Calculated properties

When VCoAs [F-43m] is calculated with DFT-r2SCAN, the volume is 13.9 Å³ per atom. We ran r2SCAN+rVV10 on KTlSe [R3m] and found that its shear modulus is 8 GPa and its Young's modulus is 21 GPa. We ran DFT-r2SCAN on Hf4ZrAl3C7 [P3m1] and found that its bulk modulus is 216 GPa. When HoMg2S3 [P-3m1] is calculated with r2SCAN+rVV10 (remark: 4f moments left out), the net magnetic moment is 0.00 μB per atom.